Within RPBE on PBEsol geometries, In substituting for Ru at an ⟨a⟩-type edge dislocation on the prismatic plane in hexagonal ruthenium metal (P63/mmc) (dislocation with 1/3⟨11-20⟩ Burgers vector on the (1-100) slip plane, line sense along [0001], supercell length 8.5 Å per defect along the line) (remark: the same calculation in r2SCAN missed its lab check in other metals) is found to have a defect–dislocation binding energy, positive for attraction of 2.00 eV.
The etch step (*O)3TiF + HF(g) → (*O)2TiF2···*OH (HF adding across the Ti-O back bond; Ti in place of the reacting Si atom) on OH-terminated SiO2(101) (α-cristobalite, single silanols, 4.9 OH nm⁻²) (periodic slab with a lateral area of 1.63 nm²) was studied in rev-vdW-DF2//r2SCAN+rVV10 (remark: r2SCAN+rVV10 missed its lab check on barriers), where its E_act (adsorbed reactants → TS) equals 0.28 eV, its TS energy relative to isolated reactants equals -0.09 eV, its back-reaction barrier equals 0.35 eV and its ΔE‡_overall (maximum of E_j − E_i with state j after state i) equals 0.28 eV.